L12 LaPd3 (Pm-3m), (111) surface, 7.2 Å film; PBE; density of states within about 0.2 eV of the Fermi energy: 0.440 states/eV per atom
TiWC (P3m1), (11-20) facet, d$_{slab}$ = 7.5 Å; LDA; work function φ: 3.95 eV
PdPt$_{3}$Ge$_{4}$ (Pm); PBEsol; average distance from Pt to its 10 nearest neighbors: 2.733 Å; average distance from Pd to its 10 nearest neighbors: 2.730 Å
PdS (P4$_{2}$/mmc); MACE-MPA-0 (machine-learned potential); Voigt–Reuss–Hill shear modulus: 22.31 GPa; isotropic Young's modulus in the Voigt–Reuss–Hill (VRH) scheme: 62.27 GPa; single-crystal elastic constant C11: 134.6 GPa; single-crystal elastic constant C12: 48.43 GPa; single-crystal elastic constant C13: 94.40 GPa; single-crystal elastic constant C33: 226.4 GPa
Nb$_{2}$C (P-3m1), (11-20) facet, d$_{slab}$ = 4.7 Å; PBE; work function φ: 3.39 eV
InI (Cmcm), (010) facet, d$_{slab}$ = 18.6 Å; PBEsol; electron affinity: 3.39 eV
RhAl, (110) slab, around 8 angstroms thick, outermost aluminum swapped out for iron; PBE; work function φ: 4.82 eV
ThAu2Al2 (P4/nmm), La substituting for Th, 10% La; r²SCAN; unit-cell parameter a: 4.405 Å; cell parameter along the c axis: 10.41 Å; avg. dopant–NN distance (16 neighbors): 3.395 Å; relative variation of the volume per atom: 0.326 %
SnCN2H5I2Br (Pm); LDA; formation enthalpy: -0.61 eV atom⁻¹
HfSe$_{2}$, hafnium-site platinum (Pt$_{\mathrm{Hf}}$) in a sheet, substituted fraction x = 1/12; PBEsol; ionization energy: 5.41 eV
InGaAlAs$_{3}$ (Cm); revPBE (remark: doubtful: it includes the strain energy of another functional's geometry); formation enthalpy: -0.35 eV atom⁻¹
AuCuSn8 (C222), (010) surface, 17.4 Å film; PBEsol; work function φ: 4.07 eV
Fe5Co4Pd (P4/mmm), Ru substituting for Co (8-fold site), 12.5% Ru; PBEsol; unit-cell parameter a: 2.781 Å; cell parameter along the c axis: 15.06 Å; avg. dopant–NN distance (8 neighbors): 2.480 Å; relative variation of the volume per atom: 1.971 %
K$_{2}$TlBi$_{3}$S$_{6}$ (C2/m); r²SCAN; formation enthalpy: -0.80 eV atom⁻¹
Bi$_{5}$SbSe$_{9}$, 2D sheet; PBEsol (remark: doubtful: the cell and its end members may not have kept one structure); mixing energy relative to isostructural Sb$_{2}$Se$_{3}$ and Bi$_{2}$Se$_{3}$ sheets: -0.476 meV per atom
merenskyite (PdTe$_{2}$); PBEsol; formation enthalpy: -0.37 eV atom⁻¹ [observed: formation enthalpy = -75.75 kJ/mol, or -0.2617 eV/atom (298.15 K, solution calorimetry)]